the product complex of the gas-phase abstraction MoHCp(CO)3 + O → MoCp(CO)3 + OH, triplet; PBE0-D3(BJ)//ωB97X-D3(BJ) (remark: not checked against measurements); enthalpy minus the summed enthalpies of the isolated reactants, all at 298 K -257.0 kJ/mol
pre-reactive complex for the oxidative addition reaction RhCl(PF3) + HBr → RhHBrCl(PF3) in the gas phase, triplet electronic state; r²SCAN-D4//ωB97X-D3(BJ) (remark: not checked against measurements); enthalpy minus the summed enthalpies of the isolated reactants, all at 298 K -57.0 kJ/mol
the reactant complex of the gas-phase ligand exchange Ni(CH2CHCH2)Cp + In(CH3)3 → Ni(CH3)Cp + In(CH2CHCH2)(CH3)2, singlet; ωB97M-V//ωB97X-D3(BJ) (remark: not checked against measurements); enthalpy minus the summed enthalpies of the isolated reactants, all at 298 K -32.8 kJ/mol
intermediate complex in the ligand exchange Hf(CH3O)4 + AlCl3 → Hf(CH3O)3Cl + Al(CH3O)Cl2 in the gas phase, in the singlet state, with the new bonds and those yet to be cleaved; PW6B95-D3(BJ)//ωB97X-D3(BJ) (remark: not checked against measurements); enthalpy minus the summed enthalpies of the isolated reactants, all at 298 K -193.5 kJ/mol